Computed values

wurtzite AlN containing 8.33 at.% gadolinium relative to total cations, (0001) film, in-plane biaxial strain +1%, a single quasi-random Al44Gd4N48 configuration | r²SCAN+rVV10 | mean basal-plane Born effective charge of Al (⊥ c): 2.57 e | mean transverse (Born) effective charge Z*_T of Al for displacement and polarization along c: 2.72 e | mean basal-plane Born effective charge of Gd (⊥ c): 3.16 e | mean transverse (Born) effective charge Z*_T of Gd for displacement and polarization along c: 3.38 e | mean basal-plane Born effective charge of N (⊥ c): -2.62 e | mean transverse (Born) effective charge Z*_T of N for displacement and polarization along c: -2.78 e
ordered In0.125Al0.875N in No. 8, Be substituting for In (BeIn), ordered alloy | r²SCAN with HSE06 band edges + a polaron self-interaction correction (remark: the host's gap may be too narrow; this method missed its lab check) | (-/0) acceptor level above the valence band: 1.32 eV | (-/0) acceptor level below the conduction band: 3.21 eV
van der Waals bilayer of MoSSe in AbA BcB registry with the S sides of its two S-Mo-Se layers facing each other, anions in capital letters, lowest plane first, gate-doped equally from both sides, carrier distribution at 300 K, atoms not allowed to move | rev-vdW-DF2 with spin-orbit coupling (remark: not checked against measurements) | share of the doped holes in layer 1 from the bottom at p_2D = 3×10¹³ cm⁻²: 0.47 | share of the doped holes in layer 2 from the bottom at p_2D = 3×10¹³ cm⁻²: 0.53 | share of the doped holes in layer 1 from the bottom at p_2D = 1×10¹³ cm⁻²: 0.47 | share of the doped holes in layer 2 from the bottom at p_2D = 1×10¹³ cm⁻²: 0.53 | share of the doped holes in layer 1 from the bottom at p_2D = 0.3×10¹³ cm⁻²: 0.47 | share of the doped holes in layer 2 from the bottom at p_2D = 0.3×10¹³ cm⁻²: 0.53
reaction Ru(cymene)(chd)* + O* → Ru(cyclo[C(CH(CH3)2)CHCHC(CH2)CHCH])(chd)* + OH* on Ru(0001), chd: 1,3-cyclohexadiene, cymene: p-cymene | RPBE//rev-vdW-DF2 | activation barrier from reactants adsorbed at infinite separation: 1.41 eV
one Pt atom on free-standing graphene with a six-atom hole (one ring) whose 6 rim atoms are replaced by O, where it lands | r²SCAN+rVV10 (remark: this method missed its lab check) | distance of the atom from the monolayer mid-plane: 2.05 angstrom
Si–O bond-breaking reaction in aqueous HF etching of As-doped oxide, modeled by the SiF3-OAs(OH)2 cluster, associative attack at 1 molar etchant, with 3 more water molecules included explicitly | PBE0-D3(BJ)/SMD//B3LYP-D4 (remark: this method missed its lab check; in ωB97M-V/SMD it lies below a neighboring minimum, so is no barrier from that side) | free energy of the H-transfer transition state TS3 relative to the isolated reactants at 25 °C: 7.7 kJ mol⁻¹ | free energy of the H-transfer transition state TS4 relative to the isolated reactants at 25 °C: 7.7 kJ mol⁻¹
conversion of NH3* + O* into NH2* + OH* on the Si-terminated IrSi(011) slab (bulk cell with b < a < c) | rev-vdW-DF2 (remark: not checked against measurements) | energy of reaction with all species adsorbed separately: -1.09 eV
wurtzite AlN in P63mc | PBEsol | shortest Al–N distance around Al (×3): 1.89 angstrom | harmonic aluminum–nitrogen stretch constant for the 3 closest nitrogen atoms: 8.8 eV/Å² | Al–N distance (4th nearest N atom): 1.90 angstrom | spring constant along the line from aluminum to the 4th closest nitrogen atom: 7.9 eV/Å²
H interstitial within a freestanding 2H-WSe2 monolayer | HSE06 (remark: not checked against measurements) | uncharged-defect formation energy (μ from H2 gas): 1.45 eV
F_O in amorphous In-Ga-Zn-O (In:Ga:Zn = 5:1:3), O site originally coordinated by Zn (2.06 Å) and three In (2.09, 2.12 and 2.46 Å) | HISS (remark: a learned potential made the glass; not checked against measurements; one site in one model) | ΔE for filling V_O with ½F2 (q = 0 → +1, E_F = E_CBM, negative if favorable): -4.68 eV
Ir(111) slab with a p(2×2) array of O adatoms in threefold fcc positions (¼ monolayer), C atom (in C4H10Al; bonded to 3 H and C; one of 2 alike) of reacted AlEt3 (split into C4H10Al (on Ir and O) and C2H5 (on O)), θ = 0.98 nm⁻² | r²SCAN+rVV10 (remark: other products may be lower) | C-H bond length (min): 1.09 angstrom | longest C–H bond length: 1.10 angstrom | bonded C–C distance: 1.53 angstrom | vertical distance above the highest heavy atom of the adsorbate-free surface: 2.5 angstrom
a-Al2O3 with a surface OH coverage of 7.2 per nm², reaction W(CO)6 → W(CO)5* + CO, supercell area of 1.11 nm² | HSE06-D3(BJ)//r²SCAN+rVV10 (remark: r2SCAN+rVV10 missed its lab check on barriers; one patch of a glass that a learned potential made; other bonds change too; the slab has a lower form) | transition-state energy relative to the separated reactants: 0.47 eV
W in No. 229, (5 5 -2) face, miscut from (110), without reconstruction | LDA on rescaled PBEsol geometries (remark: not checked against measurements) | specific surface energy: 4.0 J m-2
the gas-phase dissociative electron attachment e⁻ + HfCl2(OMe) → HfCl(OMe) + Cl⁻ | CCSD(T)//ωB97X-D3(BJ) (remark: not checked against measurements; the spin-orbit correction may lower a closed shell slightly too much) | thermochemical reaction threshold ΔE(0 K): 1.46 eV
gas-phase protolysis Rh(CH2CHCHCH2)Cp + N2H4 → Rh(CH2CHCHCH2)(NH2NH) + CpH | transition-state theory with Eckart tunneling on ωB97M-V//ωB97X-D3(BJ) (remark: this method missed its lab check on rates) | common logarithm of the limiting high-pressure reaction probability per collision at 100 °C: -26.4 | common logarithm of the limiting high-pressure reaction probability per collision at 200 °C: -22.1 | common logarithm of the limiting high-pressure reaction probability per collision at 300 °C: -19.2 | common logarithm of the limiting high-pressure reaction probability per collision at 400 °C: -17.2
diamond (C), C vacancy (VC), charge -2, spin 1, about C3v symmetry, nucleus: C with 4 C at 1.53 to 1.55 Å, 2.44 Å from the atom with the most spin, mean of 3 alike | HSE06 | isotropic HFCC for ¹³C: 14.0 MHz | anisotropic ¹³C HFC A_aniso (A∥ = A_iso + 2A_aniso): 1.77 MHz | spin-up minus spin-down electron count in the atom's Voronoi cell: 0.027 electrons | atomic s spin population ρ_s (PAW sphere): 0.004 electrons | site-projected net spin of p character (PAW sphere): 0.017 electrons